Simulation summary

With sX-LDA, we obtain for Ga2Se2S in R3m (remark: doubtful: the cells may differ in a second way, such as a distortion that only some of them made, so their differences needn't come from the stated change) a calculated band gap of 1.5 eV.

With HSE06+D3, we obtain for C₇H₆N₄Te₃ in P1̄ a volume of 15 Å³ per atom.

Calculations on Al₄Ag₂PtCo in P4mm with PBEsol yield a formation energy of -0.4 eV per atom.

Calculations on BaTaIrO6 in P312 with LDA yield a volume of 15 Å³ per atom.

Calculations on Ga₂Ni₄FeMn in P4/mmm (ε = +3% along [001], all other strain components zero) with HSE06 (remark: doubtful: it relaxed to a cell whose proportions differ from the given one's by over 8%) yield a density of states within about 0.2 eV of the Fermi level of 0.222 states/eV per atom, a spin polarisation near the Fermi level of 9.85 %, a largest spin moment on one atom of 4.141 μB, an energy relative to the unstrained cell of 6.909 meV/atom and a uniaxial stress, positive in tension of 5.755 GPa.

Calculations on Cu₂CdSnSe₄ (copper cadmium tin selenide) in Pmm2 with r2SCAN yield a lattice constant a of 4.165 Å, a lattice constant b of 8.271 Å, a lattice constant c of 5.740 Å, a density of 5.660 g/cm³, a mean distance to the nearest neighbour of 2.454 Å and a shortest distance from Se to its first shell of neighbours of 2.392 Å. In the lab, Cu2CdSnSe4 (tetragonal, I-42m) shows a density of 5.75 g/cm³.

With HSE06+D3, we obtain for AlSeCl in Pmmn (external pressure of 0.5 GPa) a calculated smallest direct gap of 2.299 eV.

With LDA, we obtain for Ga₆Cs in Pm3̄m a lowest optical phonon at the zone centre (negative if imaginary) of 26.92 cm⁻¹.

With r2SCAN, we obtain for Al₃CuAs₂Te₂ in P4̄m2 a shear modulus (Hill average) of 33.67 GPa, a Young's modulus (Hill average) of 86.33 GPa, an elastic constant C11 of 121.0 GPa, an elastic constant C12 of 27.99 GPa and an elastic constant C13 of 50.10 GPa.

Calculations on InCoPd₂ in P4/mmm with r2SCAN yield a density of 10.38 g/cm³, a mean distance to the nearest neighbour of 2.761 Å, a lattice constant a of 4.069 Å, a lattice constant c of 3.734 Å and a mean distance from the Co site to its 12 nearest neighbours of 2.800 Å.

With PBEsol, we obtain for ZrHfGeO₆ in I4mm a density of states within about 0.2 eV of the Fermi level of 0.051 states/eV per atom.

Calculations on TiTa₂Si₂C₅ in P3m1 (external pressure of 10 GPa) with OFR2 yield a volume of 12 Å³ per atom.

With PBEsol, we obtain for CaPdP in P63/mmc (on the lattice of SrPdP) a mean distance to the nearest neighbour of 2.656 Å and a mean distance from the Ca site to its 12 nearest neighbours of 3.241 Å.

With HSE06, we obtain for In₃Cu₂Ti₃ in P6̄2m (+1.6% equibiaxial strain in (0001), other strain components zero) (remark: doubtful) an energy relative to the unstrained cell of 6.671 meV/atom and a mean in-plane stress, positive in tension of 3.753 GPa.

Calculations on P₂Se₃ (diphosphorus triselenide) in P3̄m1 with vdW-DF3-opt2 yield an elastic constant C33 of 47.70 GPa, an elastic constant C44 of 9.09 GPa and a Poisson's ratio (Hill average) of 0.277.

With rVV10, we obtain for NbHfS₂Te₂ in P3m1 a volume of 25 Å³ per atom.